## YNbO4 (Cmmm)
mBJ results
effective mass of electrons: 1.02 m0

## trigonal Mg₂ZnO₃ (#164), -0.8% uniaxial strain along [1-100]
r2SCAN meta-GGA results
effective mass of electrons: 0.34 m0

## tetragonal Pb₃Hf₂S₇ (#139)
DFT (PBEsol) results
effective mass of electrons: 0.27 m0

## α-Hg2MoO4 (C2/c)
r2SCAN+rVV10 results
effective mass of electrons: 0.60 m0

## trigonal ordered GaTe₀.₅Se₀.₅ (#156), -1.6% uniaxial strain along [11-20]
PBE+D3(BJ) results
remark: doubtful: the gap is so narrow that the bands may be inverted
effective mass of electrons: 0.08 m0

## hexagonal WMoSe₂Te₂ (#187)
PBE+D3(BJ) results
effective mass of electrons: 0.42 m0

## rhombohedral Mg₂SnGeO₆ (#146), -1% uniaxial strain along [11-20]
DFT (PBE) results
effective mass of electrons: 0.31 m0

## Mg3Zn5O8 (P3m1), +1.5% shear strain between [11-20] and [0001]
PW91 results
effective mass of electrons: 0.24 m0

## Na2MoO4 (Fd-3m)
DFT-LDA results
remark: doubtful
effective mass of electrons: 4.24 m0

## Ga7P4As3 (R3)
revPBE results
effective mass of electrons: 0.08 m0

## ScGa2AlN4 (Pm)
DFT (PBEsol) results
effective mass of electrons: 0.26 m0

## monoclinic Mg₂CdSnO₄ (#6)
r2SCAN meta-GGA results
effective mass of electrons: 0.62 m0

## hexagonal HfSiC₂ (#186), -0.8% biaxial strain in the (0001) plane
DFT (PBE) results
effective mass of electrons: 0.50 m0

## cubic Pb₂ZrSnO₆ (#225)
rSCAN results
effective mass of electrons: 0.30 m0

## Ba2ZrSnO6 (Fm-3m)
DFT (PBEsol) results
effective mass of electrons: 0.46 m0

## monoclinic TaVMoO₈ (#8), at 7.5 GPa
r2SCAN meta-GGA results
effective mass of electrons: 1.14 m0

## cubic K2SnBr6 (Fm-3m), +0.8% biaxial strain in the (001) plane
DFT (PBEsol) results
effective mass of electrons: 0.29 m0

## VAsO5 (P-1), +3% biaxial strain in the (001) plane, other dimensions held
DFT-LDA results
remark: doubtful
effective mass of electrons: 4.41 m0

## 2H delafossite InCuO₂, at 3 GPa
DFT (PBEsol) results
effective mass of electrons: 0.45 m0

## tetragonal Cu₂HgBr₄ (#121)
r2SCAN meta-GGA results
effective mass of electrons: 0.17 m0

## edgarbaileyite (Hg₆Si₂O₇), +1.6% uniaxial strain along [100], other dimensions held
PBE+D3(BJ) results
effective mass of electrons: 1.88 m0

## tetragonal ordered K₀.₄Na₀.₆Br (#139)
DFT (PBEsol) results
effective mass of electrons: 0.34 m0

## hexagonal tungsten disulfide (#194), +3.6% biaxial strain in the (0001) plane
PBE+D3(BJ) results
effective mass of electrons: 0.41 m0

## anhydrite (calcium sulfate) (#63), +0.8% uniaxial strain along [100]
DFT-LDA results
effective mass of electrons: 0.53 m0